Simulation summary

crystal & symmetry & case & theory & remark & m$_{e}$* [m₀] \\
\hline
ScInC$_{3}$N$_{6}$ & #8 & - & vdW-DF-cx & - & 1.24 \\
Al$_{5}$P$_{2}$BiSb$_{2}$ & #160 & - & DFT-r2SCAN & doubtful & 0.24 \\
C$_{16}$H$_{22}$Br$_{6}$F$_{2}$N$_{2}$Sn & #2 & - & BEEF-vdW & - & 2.55 \\
CdSbI & #11 & - & r2SCAN+D3(BJ) & doubtful & 0.17 \\
K4InBrCl4 & Cm & -2.4% biaxial strain in the (001) plane & DFT-PBEsol & doubtful & 0.57 \\
Rb-K-Cd-Bi compound Rb$_{2}$K$_{2}$CdBi$_{2}$ & #166 & +2% biaxial (10$\bar{1}$0) strain at constant perpendicular cell length & DFT-r2SCAN & - & 0.20 \\
Y2InGaAl3N7 & Cm & - & DFT-r2SCAN & - & 0.28 \\
K$_{3}$BiAs$_{6}$Se$_{12}$ & #147 & uniaxial strain ∥ [1$\bar{1}$00]: +1% & DFT-PBEsol & - & 0.30 \\
Zn2Cd2SSe3 & P-421m & - & DFT-r2SCAN & - & 0.12 \\
PbZrP$_{2}$O$_{8}$ & #12 & in the unit cell of BaZrP$_{2}$O$_{8}$ & DFT (LDA) & doubtful & 1.22 \\
Os-In compound OsIn$_{3}$ & #136 & - & N12 & - & 0.59 \\
cadmium mercury sulfide (Cd$_{3}$HgS$_{4}$) & #38 & (010) in-plane biaxial strain of -0.75% & DFT-r2SCAN & - & 0.14 \\
HfPtS4 & P1 & at 1.5 GPa & TASK & - & 0.79 \\
In$_{4}$Ga$_{2}$Te$_{3}$Se$_{3}$ & #156 & - & r2SCAN+D3(BJ) & - & 0.11 \\
Cs$_{2}$KRbMg$_{2}$Cd$_{2}$Sb$_{4}$ & #42 & uniaxial strain ∥ [100]: -1.2% & TASK & - & 0.23 \\
AuZrPO5 & C2/c & on the lattice of AgZrPO5 & DFT-r2SCAN & - & 0.67 \\
zirconium titanium oxide (ZrTi$_{3}$O$_{8}$) & #6 & uniaxial strain ∥ [010]: +1.2% & DFT-r2SCAN & doubtful & 3.96 \\
aluminum vanadate (AlVO$_{4}$) & #63 & - & DFT-PBEsol & - & 2.25 \\
Li-Hf-Rh-Pb compound LiHfRhPb & #216 & - & rVV10 & - & 2.58 \\
C10H10O2S2 & C2/c & +1.5% biaxial strain in the (010) plane & r2SCAN+rVV10 & - & 2.33 \\
Y2SeO6 & I-42m & -3% biaxial strain in the (110) plane & GLLB-SC & - & 0.90 \\
C6H6N2O2Te & P-1 & +2% biaxial strain in the (001) plane, other dimensions held & rVV10 & - & 2.12 \\
C$_{8}$H$_{2}$F$_{4}$O$_{4}$ & #12 & at 4.5 GPa & DFT (LDA) & doubtful & 3.11 \\
Hg$_{2}$SiS$_{4}$ & #121 & - & vdW-DF2 & - & 0.19 \\